First-principles data

* RuB (I41md), interstitial H: r²SCAN single-atom hydrogen binding energy in the host -0.66 eV, relaxation volume Ω_rel of an interstitial hydrogen atom 2.7 Å³, Δμ_tot of the cell upon incorporation of a single H atom 0.00 μB
* V3N2 (R-3c), interstitial H: r²SCAN single-atom hydrogen binding energy in the host -0.11 eV, relaxation volume Ω_rel of an interstitial hydrogen atom 0.8 Å³, Δμ_tot of the cell upon incorporation of a single H atom 0.00 μB
* LaCu₁₃ (#226), interstitial hydrogen atom: r²SCAN (remark: in a cell of 28 atoms) single-atom hydrogen binding energy in the host -0.01 eV, relaxation volume Ω_rel of an interstitial hydrogen atom 1.5 Å³
* LiYMg₆ (#215), interstitial hydrogen atom: r²SCAN single-atom hydrogen binding energy in the host 1.11 eV, relaxation volume Ω_rel of an interstitial hydrogen atom 1.2 Å³, Δμ_tot of the cell upon incorporation of a single H atom -2.65 μB
* Fe₅Co₄ (#139), interstitial hydrogen atom: r²SCAN single-atom hydrogen binding energy in the host -0.48 eV, relaxation volume Ω_rel of an interstitial hydrogen atom 2.7 Å³
* NdAlO3 (R-3c), interstitial H: r²SCAN (remark: may include the filling of a band) single-atom hydrogen binding energy in the host -3.60 eV
* MgScTe₂ (#166), interstitial hydrogen atom: r²SCAN (remark: sensitive to the k-mesh) single-atom hydrogen binding energy in the host 0.38 eV
* Pt₂SbTe (#59), interstitial hydrogen atom: r²SCAN single-atom hydrogen binding energy in the host 0.16 eV, relaxation volume Ω_rel of an interstitial hydrogen atom 12.5 Å³, Δμ_tot of the cell upon incorporation of a single H atom 0.00 μB
* Fe₃Co₂Si₃ (#193), interstitial hydrogen atom: r²SCAN (remark: in a cell of 32 atoms) single-atom hydrogen binding energy in the host 0.07 eV, relaxation volume Ω_rel of an interstitial hydrogen atom -0.1 Å³
* Ni₂₅Si₉ (#147), interstitial hydrogen atom: r²SCAN single-atom hydrogen binding energy in the host -0.14 eV, relaxation volume Ω_rel of an interstitial hydrogen atom 2.0 Å³, Δμ_tot of the cell upon incorporation of a single H atom 0.00 μB
* BeGeP2 (I-42d), interstitial H: r²SCAN single-atom hydrogen binding energy in the host -1.69 eV, relaxation volume Ω_rel of an interstitial hydrogen atom 3.6 Å³, Δμ_tot of the cell upon incorporation of a single H atom 0.00 μB
* Tb₆Mg₂₃ (#225), interstitial hydrogen atom: r²SCAN (remark: 4f moments left out) single-atom hydrogen binding energy in the host 0.87 eV, relaxation volume Ω_rel of an interstitial hydrogen atom 0.8 Å³, Δμ_tot of the cell upon incorporation of a single H atom 0.00 μB
* LiGaSn (#186), interstitial hydrogen atom: r²SCAN (remark: in a cell of 18 atoms) single-atom hydrogen binding energy in the host -1.01 eV, relaxation volume Ω_rel of an interstitial hydrogen atom 12.7 Å³
* ordered TiGe₁.₅Si₀.₅ (#5), interstitial hydrogen atom: r²SCAN (remark: in a cell of 12 atoms) single-atom hydrogen binding energy in the host -0.54 eV, relaxation volume Ω_rel of an interstitial hydrogen atom 2.9 Å³
* stillwellite-type strontium borophosphate, interstitial hydrogen atom: r²SCAN single-atom hydrogen binding energy in the host -2.78 eV, relaxation volume Ω_rel of an interstitial hydrogen atom 6.7 Å³, Δμ_tot of the cell upon incorporation of a single H atom 1 μB
* Ca₆Cu₂₃ (#225), interstitial hydrogen atom: r²SCAN (remark: in a cell of 29 atoms) single-atom hydrogen binding energy in the host 1.07 eV, relaxation volume Ω_rel of an interstitial hydrogen atom -5.3 Å³
* Ta₅C₄N (#87), interstitial hydrogen atom: r²SCAN single-atom hydrogen binding energy in the host -2.28 eV, relaxation volume Ω_rel of an interstitial hydrogen atom 3.6 Å³, Δμ_tot of the cell upon incorporation of a single H atom 0.00 μB
* ErNiAl (#189), interstitial hydrogen atom: r²SCAN (remark: 4f moments left out) single-atom hydrogen binding energy in the host 0.68 eV, relaxation volume Ω_rel of an interstitial hydrogen atom 3.0 Å³, Δμ_tot of the cell upon incorporation of a single H atom 0.00 μB
* VOsIrZn (#216), interstitial hydrogen atom: r²SCAN single-atom hydrogen binding energy in the host -1.17 eV, relaxation volume Ω_rel of an interstitial hydrogen atom 3.6 Å³, Δμ_tot of the cell upon incorporation of a single H atom 0.00 μB
* NiSn₄ (#152), interstitial hydrogen atom: r²SCAN single-atom hydrogen binding energy in the host -0.74 eV, relaxation volume Ω_rel of an interstitial hydrogen atom 7.4 Å³, Δμ_tot of the cell upon incorporation of a single H atom 0.00 μB
* Ca₃Al₂Ge₃O₁₂ (#230), interstitial hydrogen atom: r²SCAN single-atom hydrogen binding energy in the host -2.55 eV, relaxation volume Ω_rel of an interstitial hydrogen atom 6.0 Å³, Δμ_tot of the cell upon incorporation of a single H atom 1 μB
* Y₅Pd₂Au (#140), interstitial hydrogen atom: r²SCAN single-atom hydrogen binding energy in the host 1.19 eV, relaxation volume Ω_rel of an interstitial hydrogen atom 0.3 Å³, Δμ_tot of the cell upon incorporation of a single H atom -1.36 μB
* BeAl2O4 (Fd-3m), interstitial H: r²SCAN single-atom hydrogen binding energy in the host -3.71 eV, relaxation volume Ω_rel of an interstitial hydrogen atom 3.7 Å³, Δμ_tot of the cell upon incorporation of a single H atom 1 μB
* TaGeAs (#62), interstitial hydrogen atom: r²SCAN single-atom hydrogen binding energy in the host -1.27 eV, relaxation volume Ω_rel of an interstitial hydrogen atom 6.1 Å³, Δμ_tot of the cell upon incorporation of a single H atom 0.00 μB